Calculations on the (100) surface of ScRu4Sn3 (space group I4/mmm) (11.2 Å film) with PET-OMat-S (machine-learned potential) yield a specific surface energy of 1.5 J m⁻².
Calculations on Sc2CoSi2 (space group C2/m) with DFT-r2SCAN yield a lattice parameter along the a axis of 9.845 Å, a b-axis lattice constant of 3.939 Å, a lattice parameter c of 9.410 Å and an interaxial angle β in the conventional cell of 118.9 deg.
With DFT-r2SCAN, we obtain for the Sc4CN (010) surface (space group C2/m) (9.7 Å slab) a specific surface energy of 2.0 J m⁻².
With MVS, we obtain for AuB (space group Fmmm) a density of electronic states g(E) within roughly 0.4 eV on either side of the Fermi level of 0.250 states/eV per atom.
Calculations on a neutral H interstitial in Sc6RuP2 (space group P31m) (27-atom cell, from the pure elements) with DFT-r2SCAN yield a defect formation enthalpy ΔH_f of -0.8 eV.
With MACE-MPA-0 (machine-learned potential), we obtain for Ba3In2Sb4 (space group C2/m) a Debye characteristic temperature from elastic data of 148.8 K.
Calculations on a neutral bismuth monovacancy (V_Bi) in Sc4BiSe2 (space group P21/m) (supercell size: 28 atoms, reference: pure elements) with DFT-PBEsol yield a defect formation enthalpy ΔH_f of 2.9 eV.
With PET-OMat-S+D3(BJ) (machine-learned potential), we obtain for a neutral gallium-on-indium antisite defect (Ga_In) in ordered Sc0.25In0.25Ga0.5N (space group R-3m) (supercell size: 32 atoms, reference: pure elements) a defect formation enthalpy ΔH_f of -0.6 eV.